First-principles data

At the r²SCAN on HSE06 geometries level, the point defect Te_{O} in beta-gallia (C2/m) (charge +1, spin 1/2, on the O site with 3 Ga at a mean 1.91 Å, about Cs symmetry, nucleus: Ga with 5 O at 1.90 to 2.14 Å and 1 Te at 2.53 Å, 2.53 Å from the atom with the most spin, mean of 2 alike) (remark: this charge is never the stable one) shows a nuclear quadrupole coupling constant (NQCC) of gallium-69 of -20.7 MHz and a ∫(ρ↑ − ρ↓) dV over the atom's Voronoi cell of 0.016 electrons.
According to r²SCAN on HSE06 geometries, the point defect K_{Ga} in wurtzite gallium(III) nitride (charge +1, spin 3/2, about Cs symmetry, nucleus: Ga with 4 N at 1.92 to 1.96 Å, 1.96 Å from the atom with the most spin, mean of 2 alike) (remark: a state with opposed spins is lower; the ground state is unsure) has a nuclear quadrupole coupling constant (NQCC) of gallium-69 of 18.0 MHz and a ∫(ρ↑ − ρ↓) dV over the atom's Voronoi cell of -0.005 electrons.